Formula & Symmetry & Theory & Bulk modulus [GPa] \\
\hline
FeGa2Al6 & P-62m & r2SCAN & 90 \\